Q: What does LDA give for Ge3Si3N8 (P-6)?
A: The volume per atom is 11 Å^3/atom.

Task: estimate the MACE-MPA-0 (machine-learned potential) result for VCrO3 (R32).
Answer: volume per atom 10 Å^3/atom

Q: What does PBEsol give for PtPdTe2 (P-3m1)?
A: The lattice parameter a is 4.184 Å, the cell length c is 5.599 Å, the theoretical density is 10.89 g cm⁻³ and the mean distance to the closest neighbouring atom is 2.779 Å.

Q: What does rev-vdW-DF2 give for manganese selenide (MnSe) (P4/nmm) (keeping the FeSe lattice)?
A: The DOS within ~0.2 eV of EF is 0.539 states/eV per atom, the ⟨vF⟩ is 2.889 10⁵ m/s, the near-EF spin polarization is 6.60 %, the largest single-site spin moment (m_max) is 1.489 μB, the Drude plasma energy ħω_p averaged over directions is 2.800 eV and the basal-plane Drude plasma energy ħω_p is 3.357 eV.